| formula | space group | functional | mean atomic volume [Å³ per atom] |
|---|---|---|---|
| ordered Ga₀.₅Al₀.₅Bi | P4̄m2 | PET-OMat-S (machine-learned potential) | 33.8 |